First-principles data

compound  symmetry  system  theory  result  experiment
zinc-blende AlP  F-43m, #216  +2% biaxial strain in the (001) plane  B3LYP  calculated VBM–CBM gap 2.83 eV  unstrained AlP (F-43m): band gap = 2.4 eV (300 K)
MoRuSi  F-43m  -  PBEsol  mass density 7.847 g cm⁻³; mean nearest-neighbor separation 2.492 Å; lattice constant a 5.754 Å; mean Mo-site bond distance (CN = 4) 2.492 Å  -
PbZnS2  P-4m2  -  r2SCAN  CBM effective mass 0.36 m_0  -
AlLaSi  P-6m2, #187  -  PBEsol  mass density 4.823 g cm⁻³; mean nearest-neighbor separation 2.716 Å; lattice constant a 4.236 Å; c-axis length 4.297 Å; mean La-site bond distance (CN = 12) 3.255 Å  -
2H-LiNbS2  -  -0.5% uniaxial strain along [0001]  PET-MAD-S 1.6 (machine-learned potential)  directionally averaged lattice thermal conductivity κ_L at 300 K 15.77 W m-1 K-1; in-plane (⊥ c) lattice thermal conductivity at 300 K 21.81 W m-1 K-1; lattice contribution to the c-axis thermal conductivity at 300 K 3.678 W m-1 K-1; directionally averaged lattice thermal conductivity at 300 K without isotope scattering 16.01 W m-1 K-1  -
Al  Fm-3m  +1.5% biaxial strain in the (001) plane, other dimensions held  r2SCAN  basal-plane ρλ 5.223 10⁻¹⁶ Ω m²; product of resistivity and electron mean free path along the c direction 5.505 10⁻¹⁶ Ω m²  -
HfPdSi  F-43m  -  HSE06  calculated VBM–CBM gap 0.99 eV  -
RuMo  R-3m  -  PBE  mean atomic volume 14.9 Å³ per atom  -